Computed values

a single Ir adatom on the Ir_0.75Bi_0.25 surface alloy on Ir(111) (alloyed in the top layer only) was studied in RPBE (remark: not checked against measurements; the adatom is metastable, as it's lower once it enters or rearranges the surface; it may sink or react before it hops; the added element's arrangement is assumed), where its E_exch, barrier for swapping with a top-layer atom equals 0.199 eV.

Rh/Mo(100) (single adatom) was studied in RPBE (remark: the same calculation in r2SCAN+rVV10 missed its lab check on barriers; probably depends on the cell's size), where its E_exch, barrier for swapping with a top-layer atom equals 0.973 eV.

Rh/Ta(100) (single adatom) was studied in r2SCAN+rVV10 (remark: this method missed its lab check on barriers), where its E_exch, barrier for swapping with a top-layer atom equals 2.209 eV.

Within r2SCAN+rVV10, a single Ru adatom on Cu(111) covered by one pseudomorphic Al layer (remark: not checked against measurements; the adatom is metastable, as it's lower once it enters or rearranges the surface; it may sink or react before it hops; the adatom is partly embedded, or the surface buckles under it; the added element's arrangement is assumed) is found to have an E_exch, barrier for swapping with a top-layer atom of 0.000 eV.